[r²SCAN+D3(BJ)] CS2 (Pna21), at 1.5 GPa: enthalpy with the Pnma phase taken as zero = 5.73 meV/atom